Simulation summary

Compound	Case	Method	Remark	Shortest bond from adsorbate Hf to surface N [Å]
HfBr₄ on NH-terminated TiN(111), with 1 ML NH in the next-layer N sites	coverage 1.08 per nm², intact	vdW-DF2	an idealized termination	2.35